* YScO3 (space group P2/m): DFT (PBE) volume 12.6 Å3/atom
* NiAuSn₈ (space group C222, #21): DFT (PBE) formation energy from the elements -0.04 eV per atom
* tin nitride (space group P31c, #159): DFT (PBE) ρ 5.615 g cm⁻³, avg. NN distance rNN 2.051 Å, a-axis length 9.199 Å, unit-cell parameter c 6.653 Å, average nearest-neighbor distance at the 4-coordinate Sn site 2.060 Å [measured: Sn3N4 (γ, spinel, Fd-3m): density = 7.42 g/cm³]
* Al₄NPAs₂ (space group R3m, #160): r2SCAN meta-GGA formation energy from the elements -0.59 eV per atom
* MnAu₂ (space group I4/mmm, #139), +0.8% biaxial strain in the (001) plane: DFT (PBEsol) a-axis length 3.366 Å, unit-cell parameter c 8.562 Å, ρ 15.37 g cm⁻³, avg. NN distance rNN 2.752 Å, shortest Au nearest-neighbour distance 2.752 Å, maximum first-shell Au–neighbour separation r_max 2.899 Å [measured: unstrained MnAu2 (body-centred tetragonal, I4/mmm): density = 15.33 g/cm³ (powder, Debye-Scherrer X-ray diffraction); unstrained MnAu2 (MoSi2 type, I4/mmm): a = 3.37 Å]
* Ga₃AlN₄ (space group Cm, #8), -1% biaxial strain in the (001) plane: DFT (PBE) volume 11.3 Å3/atom
* HgPdO₂ (space group Pmna, #53): DFT (PBE) ρ 9.179 g cm⁻³, avg. NN distance rNN 2.099 Å, a-axis length 5.475 Å, b 4.840 Å, unit-cell parameter c 4.629 Å, average nearest-neighbor distance at the 4-coordinate Hg site 2.326 Å
* InB2AlP4 (space group Amm2), +2% uniaxial strain along [001]: DFT (PBE) electron effective mass 0.52 mₑ
* Ca₂Ir₂O₅ (space group Pbam, #55): r2SCAN meta-GGA volume 11.6 Å3/atom
* KBiHf₂O₆ (space group I4̄2m, #121): r2SCANh calculated smallest valence-to-conduction band gap at the same k-point 3.612 eV
* PdSe₂O₅ (space group C2/c, #15), -3% biaxial strain in the (010) plane, other dimensions held: DFT-LDA energy relative to the unstrained structure 9.223 meV per atom, average of the two in-plane principal stresses (tension taken as positive) -4.436 GPa
* InAl2As2Sb (space group Imm2): PET-OMAD-S (machine-learned potential) formation energy from the elements -0.25 eV per atom